DFT results

PBE+D3(BJ) gives Ga4Se3S (space group P3m1) an energy of formation of -0.60 eV per atom. DFT (PBE) gives ReWMoO9 (rhenium tungsten molybdenum oxide) (space group #10) an energy of formation of -1.91 eV per atom. DFT-LDA gives intermetallic SrMg2Bi2 (space group #164) an energy of formation of -0.67 eV per atom. PBE+U predicts that Gd2MnNiO6 (space group P21/c) has an energy of formation of -2.80 eV per atom. DFT-LDA predicts that Mo4S4Se3Te (space group #6) (remark: doubtful: it includes the strain energy of another functional's geometry) has an energy of formation of -0.85 eV per atom. MACE-MPA-0 (machine-learned potential) predicts that FeRu3Zn2Ge2 (iron ruthenium zinc germanide) (space group #107) has an energy of formation of -0.08 eV per atom. PBE+D3(BJ) gives SnPtSe4 (space group C2/m) an energy of formation of -0.37 eV per atom. r2SCAN+rVV10 gives AlVO3 (aluminum vanadium oxide) (space group #221) an energy of formation of -2.28 eV per atom. DFT (PBE) predicts that TaVSe5 (tantalum vanadium selenide) (space group #6) has an energy of formation of -0.43 eV per atom. PBE+U predicts that Cs2RbFeF5 (cesium rubidium iron fluoride) (space group #127) has an energy of formation of -2.76 eV per atom. SevenNet-l3i5 (machine-learned potential) predicts that KLiWCl6 (potassium lithium tungsten chloride) (space group #216) has an energy of formation of -1.23 eV per atom. DFT (PBEsol) gives InAlSn4O2 (indium aluminum tin oxide) (space group #187) an energy of formation of -0.41 eV per atom.